α-cristobalite SiO2(101) surface with a single-silanol density of 4.9 nm⁻², reaction O-SiMe(OMe)2* + O3 → O-Si(OMe)2(OOOMe)* (oxidant's insertion; following O-H* + SiMe(OMe)3 → O-SiMe(OMe)2* + MeOH; the grafted Si is bonded to one O of the surface), surface supercell of 1.63 nm² by HSE06-D3(BJ)//r2SCAN+rVV10 (remark: not checked against measurements; a spin crossing wasn't calculated; one determinant describes ozone poorly; other bonds change too) → activation barrier (from the adsorbed state) 1.32 eV, transition-state energy (relative to the separated reactants) 1.10 eV, reverse barrier 3.84 eV, overall barrier (largest rise from any state to a later one) 1.32 eV